DFT results

amorphous InGaZnO4, Ga atom (bonded to 4 O; 2.77 Å from the defect) at an O vacancy (charge +2; the missing O was bonded to 1 In and 2 Ga; nearest metals In at 2.1 Å, Ga at 2.6 Å, Ga at 2.7 Å, Ga at 2.8 Å and Zn at 3.0 Å) | r2SCAN meta-GGA (remark: not checked against measurements; a learned potential made the glass; includes a lasting rearrangement of the glass; without the cell's charged background, about 0.2 eV higher per unit of positive charge; with the core hole its sign may differ) | initial-state chemical shift of the Ga 1s binding energy from its mean in the defect-free film 0.08 eV | initial-state contribution to the Ga 1s binding energy shift, referenced to the same atom with no defect present 0.11 eV